Computed values

Formula  Symmetry  System  Method  Remark  C_Q(⁶⁷Zn) [MHz]  net spin within the atom's Voronoi cell [electrons]
wurtzite OZn  -  Sb_{Zn} defect, charge +2, spin 1/2, about C3v symmetry, nucleus: Zn with 4 O at 1.93 to 2.09 Å, 3.35 Å from the atom with the most spin, mean of 3 alike  r2SCAN on HSE06 geometries  this charge is never the stable one  22.5  0.003
GaInO₄Zn  P2/m  Oᵢ–Hf_{In} pair, Ga and Zn ordered in rows, charge 0, spin 1/2, on the In site with 6 O at a mean 2.19 Å, about Cs symmetry, nucleus: Zn with 6 O at 2.02 to 2.26 Å, 2.07 Å from the atom with the most spin  DD-PBE0 on HSE06 geometries  this charge is never the stable one  15.1  -0.005